First-principles data

SrY3Zn2 in P4/mmm, #123, cell parameters taken from SrCa3Zn2 by r2SCAN meta-GGA → mean nearest-neighbour distance 3.257 Å, average Y-site bond length (first coordination sphere) 3.300 Å
tetragonal barium peroxide in I4/mmm, #139, (110)-plane biaxial strain: -4.5%, cell clamped out of plane by HSE06 hybrid DFT → mean nearest-neighbour distance 1.818 Å, distance from barium to the closest atom in its first coordination shell 2.549 Å, longest center-to-vertex distance in the Ba coordination polyhedron 2.786 Å
Cu2GeS2Se in Imm2, #44, (001)-plane biaxial strain: +1%, cell clamped out of plane by r2SCAN meta-GGA → mean nearest-neighbour distance 2.293 Å, distance from germanium to the closest atom in its first coordination shell 2.236 Å, longest center-to-vertex distance in the Ge coordination polyhedron 2.477 Å
InSnS3 in P-31m, on the lattice of InGeS3 by r2SCAN+D3(BJ) → mean nearest-neighbour distance 2.438 Å, average Sn-site bond length (4 nearest neighbors) 2.455 Å
Cu3TaS3Te in R3m, #160, shear strain of +2.25% between the [0001] and [1-100] directions by HSE06 hybrid DFT → mean nearest-neighbour distance 2.358 Å, distance from copper to the closest atom in its first coordination shell 2.343 Å, longest center-to-vertex distance in the Cu coordination polyhedron 2.880 Å
GeSb2Se2Te2 in R-3m, #166, (10-10)-plane biaxial strain: +2%, cell clamped out of plane by r2SCAN meta-GGA → mean nearest-neighbour distance 2.913 Å, distance from selenium to the closest atom in its first coordination shell 2.823 Å, longest center-to-vertex distance in the Se coordination polyhedron 3.187 Å
cubic aluminum nitride in F-43m, #216, uniaxial [110] strain of -3%, laterally clamped by r2SCAN meta-GGA → mean nearest-neighbour distance 1.866 Å, distance from nitrogen to the closest atom in its first coordination shell 1.866 Å, longest center-to-vertex distance in the N coordination polyhedron 1.881 Å
Rb2ZnO2 in Ibam, #72, cell parameters taken from K2ZnO2 by r2SCAN meta-GGA → mean nearest-neighbour distance 2.247 Å, average Rb-site bond length (10 nearest neighbors) 2.975 Å
MgCu2SiSe4 in Pmn21, +2.4% uniaxial strain along [010], other dimensions held by r2SCAN meta-GGA → mean nearest-neighbour distance 2.372 Å, distance from magnesium to the closest atom in its first coordination shell 2.581 Å, longest center-to-vertex distance in the Mg coordination polyhedron 2.624 Å
Al3As2Sb in Imm2, +4.5% biaxial strain in the (010) plane, other dimensions held by r2SCAN meta-GGA → mean nearest-neighbour distance 2.552 Å, distance from antimony to the closest atom in its first coordination shell 2.716 Å, longest center-to-vertex distance in the Sb coordination polyhedron 2.717 Å
CaNiGa2 in Cmcm, on the lattice of CaZnGa2 by r2SCAN meta-GGA → mean nearest-neighbour distance 2.538 Å, average Ni-site bond length (9 nearest neighbors) 2.740 Å
BaMnO2 in Cmcm, #63, cell parameters taken from BaCuO2 by r2SCAN meta-GGA → mean nearest-neighbour distance 2.068 Å, average Mn-site bond length (4 nearest neighbors) 1.959 Å
InGa5P4As2 in P3m1, #156, cell parameters taken from InAl5P4As2 by r2SCAN meta-GGA → mean nearest-neighbour distance 2.405 Å, average Ga-site bond length (4 nearest neighbors) 2.411 Å
2H-tin disulfide, shear strain of +1.2% between the [0001] and [11-20] directions by r2SCAN+D3(BJ) → mean nearest-neighbour distance 2.567 Å, distance from tin to the closest atom in its first coordination shell 2.567 Å, longest center-to-vertex distance in the Sn coordination polyhedron 2.571 Å
indium disilicate in C2/m, #12, uniaxial [001] strain of +2%, laterally clamped by HSE06 hybrid DFT → mean nearest-neighbour distance 1.721 Å, distance from oxygen to the closest atom in its first coordination shell 1.615 Å, longest center-to-vertex distance in the O coordination polyhedron 1.640 Å
KMgAsCl6 in P312, #149, cell parameters taken from KMgSbCl6 by r2SCAN meta-GGA → mean nearest-neighbour distance 2.613 Å, average As-site bond length (6 nearest neighbors) 2.535 Å
Sr2CdMoO6 in I4/m, on the lattice of Sr2ZnMoO6 by HSE06 hybrid DFT → mean nearest-neighbour distance 2.019 Å, average Cd-site bond length (6 nearest neighbors) 2.173 Å
Eu2O2Se in P-3m1, #164, uniaxial [11-20] strain of -3%, laterally clamped by DFT (PBEsol) → mean nearest-neighbour distance 2.407 Å, distance from europium to the closest atom in its first coordination shell 2.266 Å, longest center-to-vertex distance in the Eu coordination polyhedron 2.332 Å
Mo3SSe4Te in Cm, -3.6% biaxial strain in the (100) plane, other dimensions held by r2SCAN+D3(BJ) → mean nearest-neighbour distance 2.481 Å, distance from selenium to the closest atom in its first coordination shell 2.494 Å, longest center-to-vertex distance in the Se coordination polyhedron 2.522 Å
Rb3La3S3Te2Se in Cm, #8, cell parameters taken from K3La3S3Te2Se by r2SCAN meta-GGA → mean nearest-neighbour distance 3.061 Å, average Rb-site bond length (6 nearest neighbors) 3.418 Å
rock salt zinc oxide, shear strain of +5.4% between the [110] and [001] directions by r2SCAN meta-GGA → mean nearest-neighbour distance 2.140 Å, distance from zinc to the closest atom in its first coordination shell 2.140 Å, longest center-to-vertex distance in the Zn coordination polyhedron 2.140 Å
CdZn3O4 in R3m, #160, (11-20)-plane biaxial strain: -2.4%, cell clamped out of plane by HSE06 hybrid DFT → mean nearest-neighbour distance 1.960 Å, distance from cadmium to the closest atom in its first coordination shell 2.108 Å, longest center-to-vertex distance in the Cd coordination polyhedron 2.157 Å
C49 titanium disilicide in Cmcm, #63, uniaxial [001] strain of +4.5%, laterally clamped by r2SCAN meta-GGA → mean nearest-neighbour distance 2.541 Å, distance from silicon to the closest atom in its first coordination shell 2.419 Å, longest center-to-vertex distance in the Si coordination polyhedron 3.216 Å
tantalum tetrafluoride in I4/mmm, #139, (001)-plane biaxial strain: -3%, cell clamped out of plane by r2SCAN+D3(BJ) → mean nearest-neighbour distance 1.926 Å, distance from fluorine to the closest atom in its first coordination shell 1.896 Å, longest center-to-vertex distance in the F coordination polyhedron 1.971 Å
GaAl3P3Sb in Pmm2, #25, cell parameters taken from GaAl3P3As by r2SCAN meta-GGA → mean nearest-neighbour distance 2.368 Å, average Sb-site bond length (4 nearest neighbors) 2.544 Å
PbHg2MgTe4 in I-4, #82, cell parameters taken from CdHg2MgTe4 by HSE06 hybrid DFT → mean nearest-neighbour distance 2.784 Å, average Pb-site bond length (4 nearest neighbors) 3.051 Å
stannite CuZn2InS4 in I-42m, #121, uniaxial [110] strain of +2.4%, laterally clamped by HSE06 hybrid DFT → mean nearest-neighbour distance 2.377 Å, distance from indium to the closest atom in its first coordination shell 2.478 Å, longest center-to-vertex distance in the In coordination polyhedron 2.486 Å
double perovskite cesium sodium indium chloride, cell parameters taken from Cs2AgInCl6 by r2SCAN meta-GGA → mean nearest-neighbour distance 2.783 Å, average Na-site bond length (6 nearest neighbors) 2.736 Å
magnesium silicon nitride in I-42d, #122, cell parameters taken from CdSiN2 by r2SCAN meta-GGA → mean nearest-neighbour distance 1.897 Å, average Mg-site bond length (4 nearest neighbors) 2.204 Å
CdRuF6 in R-3 by r2SCAN meta-GGA (remark: doubtful: two programs disagree under PBEsol) → mean nearest-neighbour distance 1.962 Å, unit-cell parameter a 5.139 Å, c-axis length 14.60 Å, average Ru-site bond length (6 nearest neighbors) 1.924 Å
WNi3In2 in P4/mmm, #123, cell parameters taken from WNi3Mg2 by r2SCAN meta-GGA → mean nearest-neighbour distance 2.618 Å, average In-site bond length (12 nearest neighbors) 2.687 Å
LiK2BiBr6 in R-3, on the lattice of LiK2BiCl6 by DFT (PBEsol) → mean nearest-neighbour distance 2.654 Å, average Br-site bond length (2 nearest neighbors) 2.649 Å